Relaxed structures from a DFT study of Ir on Mg's site in MgZnO2 (Pmc21)

They can include metastable forms and reference structures, such as a clean host or a free molecule. Learned potentials proposed many of the starting structures, and made any amorphous part.

A periodic cell (IrMg15O32Zn16, charge +3), relaxed in r2SCAN with forces of up to 0.25 eV/Å left:
64
Lattice="-6.5291 5.614 5.1527 -6.5291 5.614 -5.1527 -6.5291 -5.614 5.1527" pbc="T T T"
Mg -6.528 4.539 -2.555
Mg -9.79 4.657 -2.558
O -8.168 3.753 -1.961
O -4.887 3.752 -1.961
O -9.802 6.522 -1.923
Mg -9.714 0.923 -0.055
Mg -3.343 0.922 -0.055
Zn -11.433 3.899 -0.066
Zn -11.249 9.252 -0.075
Mg -6.528 0.986 0.009
Zn -8.151 3.744 0.03
Zn -4.906 3.745 0.029
Mg -13.057 6.583 0.028
Mg -9.79 6.553 0.06
Ir -13.058 0.93 0.365
O -11.44 1.858 0.544
O -13.057 10.292 0.534
O -8.172 1.872 0.609
O -4.884 1.872 0.609
O -13.058 4.682 0.637
O -9.805 4.667 0.61
O -6.528 4.735 0.637
O -11.426 7.477 0.619
O -13.057 0.923 2.543
Mg -9.796 -0.957 2.595
Mg -6.528 -0.935 2.556
Zn -8.138 1.847 2.586
Zn -4.918 1.848 2.586
Mg -6.528 4.646 2.641
Mg -13.057 4.673 2.62
Mg -9.798 4.653 2.568
Zn -14.685 7.48 2.606
Zn -11.429 7.479 2.606
Zn -14.806 1.925 2.695
Zn -11.309 1.925 2.695
O -8.147 -1.864 3.154
O -4.91 -1.865 3.154
O -9.784 0.908 3.23
O -6.528 0.91 3.215
O -8.172 3.744 3.157
O -4.884 3.745 3.157
O -14.689 3.757 3.202
O -11.425 3.757 3.202
O -16.331 6.522 3.157
O -13.057 6.545 3.194
O -9.783 6.521 3.157
Zn -8.154 -1.715 5.086
Zn -8.336 3.638 5.077
Mg -9.796 0.939 5.212
Zn -14.673 3.769 5.203
Zn -11.442 3.768 5.203
Mg -13.058 0.97 5.271
O -8.146 -3.756 5.696
O -9.781 -0.947 5.763
O -14.676 1.865 5.769
O -11.439 1.864 5.769
O -8.16 1.863 5.772
O -16.335 4.715 5.776
O -13.057 4.725 5.751
O -9.779 4.714 5.776
Mg -9.787 -0.96 7.721
Zn -14.699 1.874 7.784
Zn -11.416 1.873 7.784
O -13.058 0.913 8.603

A periodic cell (IrMg15O32Zn16, charge +1, net moment 2 μB), relaxed in HSE06 with forces of up to 0.11 eV/Å left:
64
Lattice="-6.5291 5.614 5.1527 -6.5291 5.614 -5.1527 -6.5291 -5.614 5.1527" pbc="T T T"
Mg -6.545 4.529 -2.59
O -8.187 3.741 -1.961
O -4.897 3.74 -1.972
O -9.791 6.534 -1.949
Zn -11.435 3.89 -0.069
Zn -11.381 9.317 -0.051
Mg -3.296 0.946 -0.032
Mg -9.766 0.952 -0.038
Mg -6.535 0.967 -0.018
Zn -4.906 3.74 0.022
Zn -8.167 3.751 0.028
Mg -13.068 6.596 0.013
Mg -9.77 6.592 0.027
Ir -12.936 0.859 0.376
O -8.162 1.865 0.583
O -4.909 1.859 0.587
O -11.314 2.031 0.582
O -13.074 4.718 0.606
O -9.79 4.724 0.595
O -6.532 4.75 0.6
O -11.416 7.474 0.595
O -13.142 10.097 0.576
Mg -9.807 -0.959 2.579
Mg -6.542 -0.929 2.559
Mg -3.263 -0.946 2.575
Zn -14.779 1.923 2.561
Zn -8.144 1.857 2.562
Zn -4.904 1.855 2.57
Zn -11.303 1.955 2.598
Mg -13.069 4.67 2.581
Mg -9.805 4.678 2.556
Mg -6.53 4.676 2.61
Zn -14.705 7.479 2.576
Zn -11.413 7.475 2.579
O -13.022 0.895 2.764
O -8.157 -1.863 3.139
O -4.913 -1.851 3.12
O -4.899 3.745 3.14
O -8.18 3.752 3.118
O -9.783 0.914 3.195
O -6.529 0.926 3.193
O -14.693 3.757 3.193
O -11.431 3.784 3.193
O -16.341 6.528 3.156
O -13.061 6.546 3.163
O -9.767 6.538 3.158
Mg -13.056 0.953 5.022
Zn -8.164 -1.815 5.115
Zn -8.301 3.67 5.077
Mg -9.819 0.938 5.175
Zn -14.695 3.747 5.187
Zn -11.461 3.756 5.187
O -8.253 -3.686 5.738
O -11.475 1.846 5.735
O -8.196 1.844 5.746
O -13.079 4.718 5.749
O -9.804 -0.925 5.755
O -14.629 1.847 5.76
O -16.347 4.706 5.755
O -9.818 4.702 5.755
Mg -9.795 -0.958 7.721
Zn -14.643 1.859 7.786
Zn -11.438 1.871 7.752
O -13.009 0.894 8.627

A periodic cell (IrMg15O32Zn16, charge +3), relaxed in DD-RSH-CAM with forces of up to 0.12 eV/Å left:
64
Lattice="-6.5291 5.614 5.1527 -6.5291 5.614 -5.1527 -6.5291 -5.614 5.1527" pbc="T T T"
Mg -6.528 4.566 -2.564
Mg -9.781 4.669 -2.559
O -8.155 3.768 -1.969
O -4.902 3.768 -1.969
O -9.782 6.531 -1.931
Mg -9.696 0.897 -0.053
Mg -3.36 0.896 -0.053
Zn -11.433 3.925 -0.069
Zn -11.236 9.248 -0.076
Mg -6.528 0.971 0.01
Zn -8.155 3.735 0.03
Zn -4.902 3.735 0.03
Mg -13.057 6.587 0.023
Mg -9.783 6.549 0.052
Ir -13.057 0.921 0.35
O -11.48 1.816 0.498
O -13.057 10.343 0.515
O -8.172 1.859 0.603
O -4.885 1.859 0.603
O -13.057 4.697 0.637
O -9.799 4.674 0.613
O -11.419 7.469 0.611
O -6.528 4.709 0.674
O -13.057 0.932 2.42
Mg -9.805 -0.945 2.593
Mg -6.528 -0.924 2.557
Zn -8.145 1.845 2.583
Zn -4.912 1.844 2.583
Mg -13.057 4.684 2.616
Mg -9.802 4.664 2.568
Zn -14.679 7.486 2.601
Zn -11.436 7.486 2.601
Zn -14.785 1.924 2.67
Zn -11.329 1.924 2.67
Mg -6.528 4.626 2.673
O -8.154 -1.842 3.157
O -4.902 -1.842 3.157
O -9.803 0.917 3.221
O -6.528 0.916 3.213
O -8.183 3.743 3.16
O -4.873 3.743 3.16
O -14.687 3.753 3.192
O -11.428 3.753 3.192
O -16.316 6.522 3.174
O -13.057 6.545 3.199
O -9.798 6.522 3.174
Zn -8.153 -1.689 5.084
Zn -8.349 3.634 5.076
Mg -9.802 0.935 5.204
Zn -14.664 3.758 5.199
Zn -11.45 3.758 5.199
Mg -13.057 0.95 5.455
O -8.106 -3.797 5.651
O -9.786 -0.94 5.765
O -14.68 1.859 5.796
O -11.434 1.858 5.796
O -8.166 1.855 5.763
O -16.322 4.703 5.778
O -13.057 4.717 5.757
O -9.793 4.703 5.778
Mg -9.784 -0.95 7.721
Zn -14.724 1.891 7.817
Zn -11.39 1.891 7.817
O -13.057 0.912 8.61

A periodic cell (IrMg15O32Zn16, charge +2, net moment 1 μB), relaxed in DD-RSH-CAM with forces of up to 0.41 eV/Å left:
64
Lattice="-6.5291 5.614 5.1527 -6.5291 5.614 -5.1527 -6.5291 -5.614 5.1527" pbc="T T T"
Mg -6.528 4.508 -2.604
Mg -9.778 4.673 -2.56
O -8.166 3.747 -1.963
O -4.89 3.747 -1.963
O -9.757 6.542 -1.948
Zn -11.299 9.265 -0.054
Mg -9.762 0.939 -0.021
Mg -3.294 0.94 -0.021
Mg -6.528 0.969 0.013
Zn -8.165 3.736 0.032
Zn -4.892 3.736 0.032
Zn -11.451 3.892 -0.045
Mg -13.057 6.6 0.022
Mg -9.771 6.553 0.035
Ir -13.054 0.842 0.328
O -11.504 1.943 0.514
O -13.056 10.148 0.53
O -8.179 1.855 0.601
O -4.878 1.855 0.601
O -13.057 4.743 0.642
O -9.796 4.688 0.616
O -11.4 7.453 0.61
O -6.528 4.699 0.671
O -13.059 0.859 2.4
Mg -9.808 -0.941 2.593
Mg -6.528 -0.916 2.564
Zn -8.161 1.845 2.585
Zn -4.896 1.845 2.585
Zn -14.751 1.931 2.594
Zn -11.365 1.93 2.594
Mg -16.312 4.67 2.579
Mg -13.057 4.689 2.612
Mg -9.803 4.67 2.579
Zn -14.694 7.469 2.6
Zn -11.42 7.469 2.6
Mg -6.528 4.607 2.668
O -8.156 -1.828 3.152
O -4.901 -1.828 3.152
O -9.829 0.928 3.204
O -6.528 0.931 3.207
O -8.191 3.734 3.154
O -4.866 3.734 3.154
O -14.683 3.756 3.198
O -11.432 3.756 3.198
O -16.333 6.528 3.196
O -13.057 6.549 3.203
O -9.781 6.528 3.197
Zn -8.135 -1.723 5.108
Zn -8.285 3.651 5.099
Mg -9.815 0.939 5.187
Zn -14.682 3.771 5.198
Zn -11.433 3.771 5.198
Mg -13.057 0.947 5.474
O -8.079 -3.672 5.667
O -9.789 -0.926 5.769
O -8.185 1.839 5.762
O -14.678 1.869 5.803
O -11.437 1.869 5.804
O -16.34 4.718 5.777
O -13.057 4.716 5.762
O -9.774 4.719 5.776
Zn -14.702 1.893 7.835
Zn -11.414 1.892 7.835
O -13.058 0.87 8.557

A periodic cell (IrMg15O32Zn16, net moment 3 μB), relaxed in DD-RSH-CAM:
64
Lattice="-6.5291 5.614 5.1527 -6.5291 5.614 -5.1527 -6.5291 -5.614 5.1527" pbc="T T T"
Mg -9.785 4.674 -2.581
Mg -6.528 4.655 -2.527
O -8.173 3.751 -1.982
O -4.882 3.751 -1.983
O -9.798 6.53 -1.961
Mg -9.766 0.946 -0.004
Mg -6.525 0.948 -0.005
Mg -3.284 0.946 -0.003
Zn -8.168 3.734 0.003
Zn -4.884 3.734 0.002
Zn -11.409 3.788 -0.006
Mg -13.056 6.568 0.004
Mg -9.786 6.559 -0.003
Zn -11.397 9.325 -0.009
O -11.295 1.944 0.644
O -8.143 1.85 0.586
O -4.907 1.851 0.587
O -13.055 4.701 0.603
O -9.774 4.711 0.616
O -6.526 4.677 0.576
O -11.413 7.447 0.587
O -13.055 10.133 0.674
Mg -6.526 4.642 2.541
Mg -9.796 -0.942 2.574
Mg -6.525 -0.941 2.581
Zn -14.697 1.884 2.626
Zn -11.415 1.884 2.621
Zn -8.157 1.861 2.573
Zn -4.894 1.861 2.574
Mg -13.055 4.675 2.571
Mg -9.787 4.674 2.579
Zn -14.687 7.485 2.574
Zn -11.424 7.485 2.573
O -8.16 -1.848 3.156
O -4.889 -1.848 3.157
O -13.055 0.925 3.194
O -9.784 0.916 3.187
O -6.526 0.922 3.191
O -14.687 3.781 3.167
O -11.424 3.78 3.167
O -8.158 3.753 3.155
O -4.894 3.753 3.155
O -16.322 6.539 3.184
O -13.055 6.539 3.18
O -9.787 6.541 3.183
Ir -6.526 -4.689 5.143
Zn -8.171 -1.828 5.146
Mg -9.796 0.945 5.147
Zn -8.185 3.711 5.143
Mg -13.054 0.95 5.182
Zn -14.685 3.764 5.152
Zn -11.428 3.762 5.151
O -8.17 1.835 5.739
O -14.698 1.876 5.705
O -11.411 1.876 5.706
O -8.284 -3.67 5.8
O -9.807 -0.903 5.766
O -16.325 4.698 5.759
O -13.056 4.703 5.767
O -9.788 4.697 5.756
Mg -9.795 -0.94 7.729
Zn -14.717 1.893 7.695
Zn -11.393 1.893 7.697
O -13.054 0.927 8.123

A periodic cell (IrMg15O32Zn16, charge +3), relaxed in r2SCAN with forces of up to 0.68 eV/Å left:
64
Lattice="-6.5291 5.614 5.1527 -6.5291 5.614 -5.1527 -6.5291 -5.614 5.1527" pbc="T T T"
Mg -6.528 4.553 -2.562
Mg -9.79 4.657 -2.556
O -8.162 3.755 -1.969
O -4.893 3.754 -1.97
O -9.798 6.523 -1.928
Mg -9.708 0.92 -0.051
Mg -3.349 0.92 -0.051
Zn -11.431 3.906 -0.066
Zn -11.248 9.253 -0.072
Mg -6.528 0.981 0.015
Zn -8.149 3.745 0.02
Zn -4.907 3.745 0.02
Mg -13.057 6.578 0.026
Mg -9.793 6.557 0.054
Ir -13.057 0.912 0.367
O -11.452 1.857 0.526
O -13.057 10.292 0.515
O -8.171 1.874 0.609
O -4.886 1.874 0.609
O -13.058 4.682 0.642
O -9.8 4.671 0.611
O -6.528 4.728 0.648
O -11.43 7.477 0.619
O -13.057 0.932 2.493
Mg -9.795 -0.957 2.597
Mg -6.528 -0.934 2.558
Zn -8.14 1.849 2.588
Zn -4.917 1.849 2.587
Mg -6.528 4.642 2.65
Mg -13.057 4.673 2.626
Mg -9.797 4.653 2.571
Zn -14.683 7.477 2.607
Zn -11.431 7.477 2.607
Zn -14.799 1.922 2.697
Zn -11.315 1.921 2.698
O -8.147 -1.863 3.155
O -4.91 -1.864 3.155
O -9.787 0.909 3.225
O -6.528 0.912 3.213
O -8.172 3.744 3.16
O -4.884 3.744 3.16
O -14.69 3.755 3.198
O -11.424 3.755 3.198
O -16.33 6.52 3.162
O -13.057 6.544 3.2
O -9.784 6.52 3.162
Zn -8.155 -1.709 5.087
Zn -8.337 3.639 5.08
Mg -9.793 0.943 5.207
Zn -14.673 3.765 5.199
Zn -11.442 3.765 5.199
Mg -13.058 0.969 5.333
O -8.133 -3.758 5.679
O -9.786 -0.943 5.763
O -14.682 1.865 5.773
O -11.433 1.865 5.773
O -8.156 1.863 5.772
O -16.333 4.715 5.779
O -13.057 4.719 5.754
O -9.782 4.714 5.779
Mg -9.788 -0.961 7.724
Zn -14.707 1.878 7.786
Zn -11.408 1.878 7.786
O -13.058 0.919 8.609
